- Co4AgSn5 (P4/mmm): LDA net spin moment 0.2 Bohr magnetons per atom
- Ti-Cr-Pt compound Ti₂CrPt (Ama2): r2SCAN (remark: not the ground state; doubtful) formation enthalpy -0.5 eV atom⁻¹
- C₇H₁₀O₅ (P2₁), P = 1.5 GPa: HSE06+D3(BJ) me* 3.41 m0
- HfZr₃STe₇ (P3m1), biaxial ε∥ = +1.6%, (0001) plane: HSE06+D3(BJ) calculated energy band gap 0.0 eV
- Ba₂SBr₂ (R3̄m): rev-vdW-DF2 stiffness matrix element C13 11.68 GPa, stiffness matrix element C33 18.67 GPa, stiffness matrix element C44 7.21 GPa, polycrystalline Poisson's ratio ν (Hill average) 0.291
- yttrium scandium sulfide (YSc₂S₃) (P3̄m1), -3% axial strain in the [112̄0] direction: HSE06 calculated energy band gap 0.0 eV
- zirconium aluminum oxide (Zr₂AlO) (P6₃/mmc): HSE06 lowest optical phonon frequency at Γ (imaginary shown as negative) 85.94 cm^-1
- Pb₂Zn₃SeTe₄ (I4mm): PBEsol atomic volume 27 Å³ per atom
- C₁₂H₁₈Cd₂Cl₄N₆Se₂ (P1̄): PET-OMat-S+D3(BJ) (machine-learned potential) lowest optical phonon frequency at Γ (imaginary shown as negative) -46.02 cm^-1
- aluminum selenide (AlSe₂) (P6₃/mmc): r²SCAN+D3(BJ) atomic volume 21 Å³ per atom
- Sn2S3Se (P3m1), +3% biaxial strain in the (0001) plane, other dimensions held: r²SCAN+D3(BJ) me* 0.42 m0
- indium lead carbide (In₂PbC) (P6₃/mmc): PBEsol B0 67 GPa
- Pd-Cu-Sn compound Pd₅CuSn₄ (P4/mmm): r2SCAN formation enthalpy -0.3 eV atom⁻¹
- BaCdMnZn₂As₂O₂ (I4mm): r2SCAN net spin moment 0.5 Bohr magnetons per atom
- TiNiGe (P-62m): optPBE-vdW atomic volume 14 Å³ per atom
- titanium zirconium molybdenum sulfide (Ti₂ZrMoS₈) (P2/m): r²SCAN+rVV10 (remark: doubtful) B0 39 GPa
- sodium scandium titanium oxide (Na₂ScTiO₄) (P2/m), biaxial ε∥ = +2.4%, (001) plane: MACE-MPA-0 (machine-learned potential) atomic volume 12 Å³ per atom
- Se (C222₁), -2% axial strain in the [010] direction: TASK (remark: doubtful) me* 0.76 m0
- Ag9Au (Pmmm): EAM (force field) atomic volume 17 Å³ per atom
- Sr4Bi2O (I4mm): MACE-MPA-0 (machine-learned potential) (remark: doubtful) formation enthalpy -1.5 eV atom⁻¹
- bismuth telluride (Bi₈Te₃) (R3̄m), P = 4 GPa: r2SCAN lattice parameter a 4.415 angstrom, c 64.07 angstrom, density 9.463 g/cm^3, average nearest-neighbour interatomic distance 3.052 angstrom, minimum first-shell coordination distance d_min of Bi 3.024 angstrom, largest Bi–ligand distance in the first coordination shell 3.206 angstrom
- yttrium scandium indium nitride (Y₆ScInN₈) (P2/m): HSE06 calculated energy band gap 1.5 eV
- Mn-Ni-Pt compound MnNi₃Pt (I4mm): r2SCAN (remark: not the ground state; doubtful) formation enthalpy -0.1 eV atom⁻¹
- titanium gallium carbide (Ti₃GaC) (Pm3̄m), biaxial ε∥ = -3%, (001) plane: PBEsol calculated energy band gap 0.0 eV
- Zn-Ga-Sn-Bi compound ZnGaSnBi₃ (Imm2), keeping the ZnGaSnSb₃ lattice: r2SCAN mean density of states in a window of roughly ±0.2 eV centred on EF 0.074 states/eV per atom, Hill shear modulus 19.35 GPa, aggregate Young's modulus Y (VRH) 52.65 GPa, polycrystalline Poisson's ratio ν (Hill average) 0.360, speed of sound (longitudinal, polycrystalline) 3.345 km/s, polycrystalline transverse sound velocity 1.562 km/s
- C6H8N2O2 (P21/c), +2% biaxial strain in the (010) plane, other dimensions held: HSE06+D3 average nearest-neighbour interatomic distance 1.162 angstrom, minimum first-shell coordination distance d_min of O 1.286 angstrom, largest O–ligand distance in the first coordination shell 1.286 angstrom
- barium aluminum niobium oxide (Ba₂AlNbO₆) (Fm3̄m): HSE06 calculated energy band gap 4.6 eV
- MgZn₄S₄Te (I4̄m2), keeping the MgCd₄S₄Te lattice: HSE06 calculated smallest direct gap 1.682 eV
- MgTaRuIr (F-43m): HSE06 calculated smallest direct gap 0.442 eV
- Rh-Pd compound RhPd₃ (Pmmm): HSE06 (remark: doubtful) net spin moment 0.7 Bohr magnetons per atom
- cesium tin fluoride (Cs₂SnF₆) (Fm3̄m): r2SCAN static dielectric constant κ 6
- K₂NbCl₂Br₄ (C2/m), P = 0.5 GPa: r2SCAN lattice parameter a 12.13 angstrom, cell parameter along the b axis 7.364 angstrom, c 7.487 angstrom, density 3.529 g/cm^3, average nearest-neighbour interatomic distance 2.657 angstrom, minimum first-shell coordination distance d_min of K 3.216 angstrom